Simulation summary

RPBE on rescaled r2SCAN geometries run on Ag (No. 225), free-standing (111) slab, 0.71 nm thick,, slab of 3 atomic layers, ordered F adlayer (6.9 atoms/nm²) on the top surface finished: density of states at the Fermi level (per atom of the conductor) = 0.275 states/(eV atom)
optB86b-vdW on r2SCAN geometries run on AlTiN2 (No. 141), vacancy-assisted Os migration, ordered alloy, substitutional on the N site, paired with a N vacancy (remark: not checked against measurements) finished: solute-vacancy binding energy (positive if they attract) = 1.26 eV
CCSD(T)//ωB97X-D3(BJ) run on gas-phase dissociative electron attachment e⁻ + Y(vinyl)3 → Y(vinyl)2 + C2H3⁻ (remark: not checked against measurements) finished: thermochemical threshold energy at 0 K = 2.88 eV
rev-vdW-DF2 run on Ca adatom on a freestanding 2H-WS2 monolayer (remark: such values missed their lab check) finished: transition level above valence band (+2/+1) = 0.17 eV, transition level below conduction band (+2/+1) = 1.69 eV, transition level relative to the vacuum level (+2/+1) = -5.76 eV
r2SCAN ΔSCF on r2SCAN+rVV10 geometries run on OH-terminated m-HfO2(-111) (terminal OH: 2.3 nm⁻², bridging OH: 2.3 nm⁻²), C atom (in C4H12N2Sn; bonded to 3 H and N; one of 4 alike) of the adsorbed product of the step O-H* + O-Sn(NMe2)3* → (O)2Sn(NMe2)2* + HNMe2 (earlier: Sn(NMe2)4 binds at O-H and loses NMe2 as HNMe2), adsorbed at a surface density of 0.76 × 10¹⁴ per cm² (remark: its lab check passed, but had no case like this; the product may have lower forms) finished: core-level C 1s binding energy (from the vacuum level of the adsorbate-free surface, calibrated to one measured line) = 290.57 eV
r2SCAN+rVV10 run on ordered GeSe0.75S0.25 (No. 2), Zn substituting for Ge (Zn(Ge)), ordered alloy, Wyckoff position 2i with 1 S and 2 Se neighbors at an average distance of 2.53 Å finished: distance from the Zn atom to its nearest neighbour, S (charge 0) = 2.26 Å, displacement of the Zn atom from the lattice site (charge 0) = 0.82 Å, distance from the Zn atom to its nearest neighbour, S (charge -2) = 2.52 Å, displacement of the Zn atom from the lattice site (charge -2) = 0.41 Å
TASK on r2SCAN geometries run on P-4m2 InAlP2 doped with 6.8×10^20 cm^-3 Te on P sites (3.12% substitution), chemically ordered alloy, periodic neutral impurities, r2SCAN lattice of the undoped host, spin-orbit coupling neglected (remark: the same calculation in HSE06 missed its lab check) finished: optical effective mass (undoped host with as many electrons in rigid bands) = 0.470 m_e, unscreened plasma energy (undoped host with as many electrons in rigid bands) = 1.41 eV
DFT (r2SCAN) run on Sn_Rh at the Σ3 (112)[1-10] STGB in CsCl-type RhAl, solute at the most compressed Rh site of the GB, 1 atom per 0.87 nm² (remark: not checked against measurements) finished: segregation energy from a substitutional site in bulk RhAl (negative if bound) = -0.44 eV
PBEsol on HSE06 geometries run on Al2O3 on InGaZn4O7 (both amorphous), interstitial O (charge -2; 0.6 Å into the amorphous Al2O3 from the interface; nearest its centre are O at 0.0 Å, Al at 1.8 Å and Al at 1.9 Å) in a stack (remark: atoms' shifts narrowly missed their lab check; one small model of the interface; includes a wider rearrangement of the stack) finished: initial-state Al 2p binding-energy shift caused by the defect (one atom 1.8 Å from the defect's centre) = -0.81 eV, initial-state Al 2p binding-energy shift caused by the defect (one atom 1.9 Å from the defect's centre) = -0.55 eV, initial-state Ga 2p binding-energy shift caused by the defect (one atom 2.0 Å from the defect's centre) = -1.04 eV, initial-state O 1s binding-energy shift caused by the defect (one atom 2.4 Å from the defect's centre) = -1.09 eV, initial-state O 1s binding-energy shift caused by the defect (one atom 2.5 Å from the defect's centre) = -0.39 eV, initial-state O 1s binding-energy shift caused by the defect (one atom 2.6 Å from the defect's centre) = -1.24 eV
HSE06 on r2SCAN geometries run on amorphous In-Ga-Zn-O (In:Ga:Zn = 1:1:2), O atom (neighbours Zn at 1.91 Å (which has 4 O), Zn at 1.96 Å (5 O), Zn at 2.03 Å (4 O), Zn at 2.05 Å (4 O); 2.58 Å from the defect) at interstitial H (charge -1; as H on metal; nearest metals Zn at 1.8 Å, Zn at 1.8 Å, Zn at 2.5 Å, Zn at 2.7 Å and In at 3.0 Å) (remark: such values missed their lab check; a learned potential made the glass; usually not the lowest form at this charge; the sign means little, as η is near 1) finished: quadrupole coupling C_Q of ¹⁷O = 1.90 MHz, field-gradient asymmetry η = 0.93
ωB97X-D3(BJ) run on gas-phase oxidative-addition pathway from MoI4 + CH4 to MoH(CH3)I4 finished: Hirshfeld charge on the Mo in the first reactant = 0.34 e, C-H distance (reacting bond in the second reactant) = 1.10 Å, C-H Mayer bond order (reacting bond in the second reactant) = 1.00, Hirshfeld charge on the C in the second reactant = -0.17 e
TASK run on C on N's site with added H near the interface of Al2O3 on GaN(0001), depth 4.1 Å in the GaN, Ga-polar (0001) face against Al2O3, interface 1 (remark: one site in one model; one charge is only metastable; the same calculation in HSE06 missed its lab check) finished: transition level above valence band of GaN (+1/0) = -0.47 eV
r2SCAN-D4//ωB97X-D3(BJ) run on gas-phase abstraction Ni(dmap)2 + CH3 → Ni(CH3N(CH3)CH2C(CH3)O)(dmap) + CH4, dmap: 1-dimethylamino-2-propoxide (remark: the same calculation in ωB97M-V missed its lab check on transition metals' reaction enthalpies) finished: reaction enthalpy at 298 K = -74.4 kJ/mol
DFT (r2SCAN) run on amorphous In-Ga-Zn-O (In:Ga:Zn = 10:1:1), In atom (bonded to 6 O; 3.91 Å from the defect) at an O vacancy with one H 2.5 Å away (charge -1; as H on metal; the missing O was bonded to 2 In and 1 Ga; the metals nearest to the vacant site are In at 1.4 Å, Ga at 1.6 Å, In at 2.2 Å, In at 3.2 Å and In at 3.5 Å) (remark: such values missed their lab check, which had only other elements; a learned potential made the glass; metals trap two of the electrons, and in HSE06 such forms are almost never as stable as charge +1; the sign means little, as η is near 1) finished: quadrupole coupling C_Q of ¹¹⁵In = -142 MHz, field-gradient asymmetry η = 0.96
DFT (LDA) run on monoclinic (P21/c) HfO2 with Ca on 3.12% of the cation sites and Ta on 6.25% of the cation sites, stress-free, one quasi-random Hf29Ta2CaO64 cell (remark: not checked against measurements) finished: mean optical permittivity = 5.03
PBEsol on HSE06 geometries run on 3C-SiC (F-43m), P on Si's site next to a vacancy of Si, 3C polytype, charge 0, spin 3/2, about Cs symmetry, nucleus: Si with 4 C at 1.84 to 1.90 Å, 1.84 Å from the atom with the most spin (remark: the isotropic part lacks core polarization) finished: isotropic ²⁹Si hyperfine coupling a = 7.41 MHz, axial ²⁹Si hyperfine coupling b (A∥ = a + 2b) = -0.18 MHz
DFT (r2SCAN) run on WSi2 (I4/mmm), Cd migration by the vacancy mechanism, on Si's site, paired with a vacancy of Si (remark: not checked against measurements; may not be converged with the cell's size) finished: solute-vacancy binding energy (positive if they attract) = -0.10 eV
harmonic transition-state theory on RPBE//rev-vdW-DF2 run on CH3CH(CH3)OH* → CH3C(CH3)OH* + H* on Mo(110) precovered with 5.3 Br/nm², cell cross-section 1.12 nm^2 (remark: the layer rearranges into a higher form than its reference, and a lower one may exist; may be too fast, as any rise to the separated fragments isn't counted; the reactant is unbound in this method, so this means little) finished: log10 of the forward rate constant in s⁻¹ (200 °C) = -3.6, log10 of the forward rate constant in s⁻¹ (300 °C) = -0.7, log10 of the forward rate constant in s⁻¹ (400 °C) = 1.3
LAK on r2SCAN geometries run on In-Ga-O in the amorphous phase (In:Ga at. ratio 1:5), O atom (bonded to 1 In and 2 Ga at 1.82 to 2.08 Å) (the lower in coupling of 2 such), no defects, quench #5 (remark: such values missed their lab check; a learned potential made the glass) finished: quadrupole coupling C_Q of ¹⁷O = 3.00 MHz
rev-vdW-DF2 run on cyclo[C(CH2CH3)CH2CH2CHCH](ads) on NiAl(100), Al-terminated finished: shortest bond from adsorbate C to surface Al = 2.02 Å, shortest bond from adsorbate H to surface Al = 1.97 Å, longest C-C bond length within the adsorbate = 1.57 Å, C-H bond length within the adsorbate = 1.14 Å
CCSD(T)//ωB97X-D3(BJ) run on gas-phase dissociative ionization e⁻ + MgCl(OSiMe3) → MgCl⁺ + OSiMe3 + 2 e⁻ (remark: not checked against measurements) finished: thermochemical threshold energy at 0 K = 12.81 eV
r2SCAN on HSE06 geometries run on wurtzite AlN, Sc–B defect pair (Sc(Al)–B(Al)), charge -1, spin 1/2, about C1 symmetry, nucleus: N with 4 Al at 1.89 to 1.94 Å and 1 Sc at 2.86 Å, 2.86 Å from the atom with the most spin (remark: in a test radical the isotropic part was over 25% off the all-electron value) finished: isotropic ¹⁴N hyperfine coupling a = 26.4 MHz, axial ¹⁴N hyperfine coupling b (A∥ = a + 2b) = 1.16 MHz
PBEsol ΔSCF on r2SCAN+rVV10 geometries run on bare monoclinic ZrO2(-111), Si atom (bonded to 4 O, and to O of the surface) of intact adsorbed Si(OEt)4, coverage 0.75 per nm² (remark: its lab check passed, but had no case like this) finished: core-level Si 2p3/2 binding energy (from the vacuum level of the adsorbate-free surface, calibrated to one measured line) = 107.79 eV
HSE06 on r2SCAN geometries run on C (No. 227), Na interstitial at the Lomer dislocation, Burgers vector 1/2⟨110⟩, line along ⟨110⟩, glide plane (001), core structure: 5/7 ring, one defect per 10.1 Å of line (remark: the same calculation in r2SCAN missed its lab check in Si; the crystal between the cell's cores is strongly sheared) finished: binding energy to the dislocation (positive if they attract, Fermi level at mid-gap, charge 0 at the core and +1 in the bulk) = 9.96 eV, binding energy to the dislocation (positive if they attract, charge +1) = 9.31 eV, binding energy to the dislocation (positive if they attract, charge 0) = 11.16 eV, binding energy to the dislocation (positive if they attract, charge -1) = 12.55 eV
rev-vdW-DF2//r2SCAN+rVV10 run on clean Si(001)-(2×1) with its surface layer replaced by P, neutral S atom on Si's site, periodic surface cell, 2.36 nm² (remark: r2SCAN+rVV10 missed its lab check; may include the trapping of the dopant's carrier; the dopant has lost some of that site's bonds) finished: segregation energy from the ninth atomic layer to the fourth atomic layer (between the dimer rows) (negative if favourable) = 0.07 eV
r2SCAN+rVV10//rev-vdW-DF2 run on reaction H2O* + O* → 2 OH* on Ru/Si-terminated CsCl-type RuSi(110) precovered with 14.4 Si per nm², cell cross-section 0.97 nm^2 (remark: the same calculation in rev-vdW-DF2 missed its lab check on clean surfaces' barriers; the surface itself rearranges) finished: activation barrier from the separately adsorbed reactants = 0.52 eV
PBEsol on r2SCAN+rVV10 geometries run on t-KNbO3(001) (space group P4mm) between Ru-terminated RuAl(001) electrodes in short circuit, 16 cation planes thick, ending in NbO2 below and KO above, CsCl-type RuAl strained to fit the film, abrupt single-domain model, at the top electrode (remark: the same calculation in r2SCAN+rVV10 missed its lab check; the electrode is strained by up to 5.8%; sensitive to the k-mesh; carriers spilled into the film in r2SCAN+rVV10, so barriers and fields reflect a pinned band edge, not the interface; includes any change in the interface's bonding) finished: change in the electron barrier on polarization switching (pointing away from the electrode minus toward it) = 0.37 eV
G0W0@ωB97X-D3(BJ)//ωB97X-D3(BJ) run on gaseous SiH2(OiPr), name: dihydrido(isopropoxo)silicon (remark: not checked against measurements) finished: binding energy of occupied level 7 (counted from the highest, with levels of like energy grouped) = 13.6 eV, binding energy of occupied level 8 (counted from the highest, with levels of like energy grouped) = 13.8 eV, binding energy of occupied level 9 (counted from the highest, with levels of like energy grouped) = 14.0 eV, binding energy of occupied level 10 (counted from the highest, with levels of like energy grouped) = 14.1 eV, binding energy of occupied level 11 (counted from the highest, with levels of like energy grouped) = 15.3 eV, binding energy of occupied level 12 (counted from the highest, with levels of like energy grouped) = 15.4 eV
ωB97M-V//r2SCAN+rVV10 run on hydroxylated α-cristobalite SiO2(101) with 4.9 single silanols per nm², reaction O-H* + O-Hf(NEtMe)3* → (O)2Hf(NEtMe)2* + HNEtMe (later ligand exchange; following O-H* + Hf(NEtMe)4 → O-Hf(NEtMe)3* + HNEtMe; the grafted Hf is bonded to one O and one OH of the surface), periodic surface cell, 1.63 nm² (remark: r2SCAN+rVV10 missed its lab check on barriers) finished: activation barrier (largest rise from a minimum to a saddle) = 0.07 eV
ωB97M-V//r2SCAN+rVV10 run on CO adsorbed on fluorinated bixbyite In2O3(111) with 10.1 F per nm², adsorbed without dissociation, 0.56/nm² (remark: not checked against measurements; one of several forms of this termination) finished: adsorption energy (negative if bound) = -0.54 eV
DFT (r2SCAN) run on N-vacancy defect near the interface between Si2N2O and Si(001), 0.2 Å into the Si from interface 1, at a site bonded to 3 Si (remark: one site in one model; shallow levels aren't counted; the defect moves or rebonds away from this site) finished: stable charge with the Fermi level at the VBM of Si = 1 e, stable charge with the Fermi level at the CBM of Si = -1 e
RPBE ΔSCF on r2SCAN+rVV10 geometries run on clean Pd(111) surface, Cl atom (in Cl3Ti; bonded to Ti, and to Pd of the surface; one of 3 alike) of the adsorbed product of the step TiCl4 → TiCl3* + Cl*, adsorbed at a surface density of 0.95 × 10¹⁴ per cm² (remark: its lab check passed, but had no case like this; the product may have lower forms) finished: core-level Cl 2p3/2 binding energy (from the Fermi level, calibrated to one measured line) = 198.17 eV